Calculated properties

Formula, Symmetry, Functional, Remark, Result
K2NiF4-type dibarium stannate, -, r2SCAN meta-GGA, -, m*_DOS (electrons) 0.40 m₀; effective density of states in the conduction band at room temperature 6.4e+18 cm^-3; energy of the next conduction band above the lowest one 1.11 eV; hole effective mass 2.2 m₀; effective hole mass for density of states calculations 5.8 m₀; effective DOS N_v (T = 300 K) 3.5e+20 cm^-3
C8H12ClN3O3S, "P2_1, monoclinic", r2SCAN + spin-orbit coupling, -, SOC-induced valence-band spin splitting 0.00 meV; spin splitting Δ_CB 0.00 meV
FrLi2At3, "Cmcm, orthorhombic", r2SCAN+rVV10, -, atomic volume 41.1 Å3/atom
Rb3TaTe2Se2, "Fmm2, orthorhombic", HSE06 hybrid DFT, -, calculated minimum vertical gap between the valence and conduction bands 2.40 eV; calculated band gap in the presence of spin-orbit coupling 2.29 eV; calculated smallest direct gap including spin–orbit coupling (SOC) 2.29 eV
Ca3Pd2As4, "C2/m, monoclinic", r2SCAN meta-GGA, -, imaginary part of the interband dielectric function at 3 eV 11; imaginary part of the interband dielectric function at 5 eV 6.0
strontium zinc oxysulfide, "Cmcm, orthorhombic", r2SCAN meta-GGA, -, hole effective mass along the c axis 0.41 m₀; m_h* along b 1.4 m₀; hole mass along the a-axis 1.7 m₀
Ag2MgGaTe4, "I-4, tetragonal", r2SCAN+rVV10, -, reflectance trough wavelength 430 nm; R at the reflectance dip 21 %
Mn3FeN, "Cmmm, orthorhombic", r2SCAN meta-GGA, -, maximum ρλ over the transport axes 33.8 ×10⁻¹⁶ Ω m²
MAX-phase Mo2GaC, -, r2SCAN meta-GGA, -, "absorption cross section per particle volume (C_abs/V) for a small sphere immersed in water, 400 to 700 nm 13 μm²/μm³; absorption cross section per particle volume (C_abs/V) for a small sphere immersed in water, 700 to 1350 nm 4.4 μm²/μm³"
CsCl-type IrGa, -, r2SCAN meta-GGA, -, real part of the dielectric constant at a wavelength of 633 nm 2.7; imaginary dielectric function ε_2(633 nm) 17
Sr2Ni4SnSb3, P-4m2, r2SCAN meta-GGA, -, imaginary part of the interband dielectric function at 0.5 eV 56; imaginary part of the interband dielectric function at 0.75 eV 26; imaginary part of the interband dielectric function at 1 eV 24; imaginary part of the interband dielectric function at 1.25 eV 15; imaginary part of the interband dielectric function at 1.5 eV 13; imaginary part of the interband dielectric function at 2 eV 8.7
Co2CrTe6, R3, r2SCAN meta-GGA, -, "plasma frequency ω_p 1.52 eV; rms Fermi velocity ⟨v_F²⟩^(1/2) 1.95 ×10⁵ m/s; electrical resistivity times electron MFP 47.8 ×10⁻¹⁶ Ω m²; ħω_p,min 1.44 eV; maximum plasma frequency 1.68 eV; ρ × λ (best axis) 37.2 ×10⁻¹⁶ Ω m²"
La2Ir2Zn, "C2/c, monoclinic", r2SCAN meta-GGA, -, 5d-projected local density of states at the Fermi level per eV per lanthanum atom 0.42; 4f-projected local density of states at the Fermi level per eV per lanthanum atom 0.045; 5d-projected local density of states at the Fermi level per eV per iridium atom 0.23; 3d-projected local density of states at the Fermi level per eV per zinc atom 0.008
C13H9CuN3O3S2, P-1, r2SCAN+rVV10, -, formation energy from the elements -0.13 eV per atom
RbFe(HPO3)2, "P6_3mc, hexagonal", r2SCAN+U, -, band gap pressure coefficient 35.0 meV/GPa; calculated bandgap volume deformation potential α_V -1.30 eV; calculated logarithmic volume derivative of the minimum direct bandgap -1.30 eV; log-log slope of magnetic moment versus volume 0.00; bulk modulus (K) 37.3 GPa
LiMg2Pt5, "I4/mmm, tetragonal", r2SCAN meta-GGA, -, atomic volume 14.9 Å3/atom
Rb2PmHoS4, "P2/m, monoclinic", r2SCAN+rVV10, 4f levels left out, ΔE_hull 5 meV per atom; calculated density 4.58 g/cm³
Rb4IO5, "I4, tetragonal", r2SCAN shifted to the HSE06 gap, -, "calculated absorption onset relative to the band gap 0.13 eV; direct optical absorption onset E_onset at 10 μm⁻¹ 3.33 eV; linear absorption coefficient (direct transitions, 589 nm) 0.00 per μm; ideal solar conversion efficiency of a 0.5 micron thick PV cell without phonon-assisted absorption 7.2 %"
barium hexahydroxocuprate(II), "P2_1/c, monoclinic", r2SCAN+U, -, θ_CW -0.57 K
PbZr3O8, I-42m, HSE06 hybrid DFT, -, calculated minimum vertical gap between the valence and conduction bands 3.67 eV; calculated band gap in the presence of spin-orbit coupling 3.61 eV; calculated smallest direct gap including spin–orbit coupling (SOC) 3.70 eV
RbSnPS4, P21/m, r2SCAN+rVV10, -, m*_DOS (electrons) 1.1 m₀; effective density of states in the conduction band at room temperature 2.8e+19 cm^-3; energy of the next conduction band above the lowest one 0.00 eV; hole effective mass 1.1 m₀; effective hole mass for density of states calculations 2.4 m₀; effective DOS N_v (T = 300 K) 9.5e+19 cm^-3
La3Sc2Se7, "C2/m, monoclinic", r2SCAN+rVV10, -, elastic constant C46 5.6 GPa
IrOF2, Pca21, r2SCAN+rVV10, elastically unstable, calculated density 9.09 g/cm³
YbRhGe, "Pnma, orthorhombic", r2SCAN meta-GGA, -, calculated band gap in the presence of spin-orbit coupling 0.00 eV